Calculated properties

Formula	Space group	Functional	Result
LiCd2IO6	#148	r2SCAN shifted to the HSE06 gap	n⊥c (λ = 589 nm) 1.99; index of refraction for c-polarized light (589 nm) 1.97
Ag2PbCuF8	P-1	r2SCAN shifted to the HSE06 gap	RI at 589 nm (38° from the c axis) 2.14; n(589 nm) at 35° from the a axis 1.98; index of refraction at 31° to the b-axis for a wavelength of 589 nm 6.81
Eu2BiVO6	#36	r2SCAN shifted to the HSE06 gap	RI at 589 nm (along a) 1.75; index of refraction along b at a wavelength of 589 nm 1.80; index of refraction for c-polarized light (589 nm) 1.86
BaIn2P2	#14	r2SCAN+rVV10 shifted to the HSE06 gap	RI at 589 nm (almost normal to the bc plane) 3.96; RI at 589 nm (8° from the c axis) 4.27; index of refraction along b at a wavelength of 589 nm 4.43